First-principles data

Within HSE06, SiS₂ (P2₁/c) is found to have a calculated bandgap of 3.95 eV.
Within r2SCAN+U, RbFeO2 (P6322) is found to have a calculated bandgap of 3.64 eV.
Within r2SCAN, the vanadium chromium carbide VCr₂C₂ (Cmcm) (nonmagnetic calculation) is found to have a calculated bandgap of 0.00 eV.
Within r2SCAN, the strontium ruthenium oxide SrRu₂O₄ (I4₁md) (nonmagnetic calculation) is found to have a calculated bandgap of 0.25 eV.
Within r2SCAN, the tantalum selenide Ta₂Se₃ (P2₁/m) is found to have a calculated bandgap of 0.00 eV.
Within HSE06+D3, RuPoBr₆ (P1̄) is found to have a calculated bandgap of 1.18 eV.
the aluminum germanide Al₂Ge (P4/nmm) was studied in r2SCAN, where its calculated bandgap equals 0.00 eV.
Ag2OF (Cmcm) was studied in r2SCAN, where its calculated bandgap equals 0.17 eV.
Within HSE06, MgReN3 (C2/c) is found to have a calculated bandgap of 1.56 eV.
Within HSE06, AlPSe₄ (I4̄) is found to have a calculated bandgap of 2.29 eV.
Within HSE06, the copper chromium vanadium sulfide CuCr₄VS₈ (F4̄3m) is found to have a calculated bandgap of 1.41 eV.
Within r2SCAN, the cesium manganese selenide Cs₃Mn₂Se₄ (C2/c) is found to have a calculated bandgap of 0.00 eV.
Within HSE06, the francium potassium antimonide Fr₂KSb (F4̄3m) is found to have a calculated bandgap of 0.95 eV.
Within r2SCAN, the niobium oxide Nb₃O₇ (I4/mmm) is found to have a calculated bandgap of 0.00 eV.
Sc₃BeC₂F₃ (P6₃mc) was studied in HSE06, where its calculated bandgap equals 0.99 eV.
the tungsten nitride WN₂ (P6̄m2) was studied in HSE06, where its calculated bandgap equals 1.66 eV.
the lithium magnesium bismuth telluride Li₃MgBiTe (R3m) was studied in HSE06, where its calculated bandgap equals 1.70 eV.
Within r2SCAN+rVV10, PNTe (P-1) is found to have a calculated bandgap of 0.66 eV.
NH₄CrCl₃ (Cc) was studied in HSE06, where its calculated bandgap equals 2.43 eV.
Within DD-RSH-CAM with spin-orbit coupling, the indium vanadium oxide InVO₄ (I4₁/a) is found to have a calculated bandgap of 4.15 eV.
Within r2SCAN, the Fe-Pd-Ag compound FePd₆Ag (Fm3̄m) is found to have a calculated bandgap of 0.00 eV.
the magnesium platinum molybdenum oxide MgPtMoO₆ (P6₃22) was studied in r2SCAN, where its calculated bandgap equals 1.56 eV.
the cadmium iridium oxide Cd₃IrO₆ (R3̄) was studied in HSE06, where its calculated bandgap equals 1.60 eV.
Within r2SCAN, the scandium palladium germanide ScPd₃Ge (P2₁/m) is found to have a calculated bandgap of 0.00 eV.
the copper nickel tungsten sulfide Cu₂NiWS₅ (Ibam) was studied in HSE06+D3, where its calculated bandgap equals 1.71 eV.
Within r2SCAN+rVV10, TaAgSb₂Te₆ (P6₃/mcm) is found to have a calculated bandgap of 0.00 eV.
Within HSE06, GeReO₄ (C2/m) is found to have a calculated bandgap of 2.49 eV.
Ca10(PO4)6S (P-3) was studied in HSE06, where its calculated bandgap equals 5.20 eV.
Within HSE06, the nickel niobium oxide Ni₂NbO₅ (P1̄) is found to have a calculated bandgap of 2.30 eV.
Within r2SCAN+rVV10, the molybdenum nickel zinc phosphide MoNi₂ZnP₃ (P4/nmm) is found to have a calculated bandgap of 0.00 eV.
the calcium bismuth oxide CaBi₂O₆ (P3̄1m) was studied in G0W0 with spin-orbit coupling, where its calculated bandgap equals 2.91 eV.
Na₂TeI₆ (P3̄1c) was studied in HSE06, where its calculated bandgap equals 2.63 eV.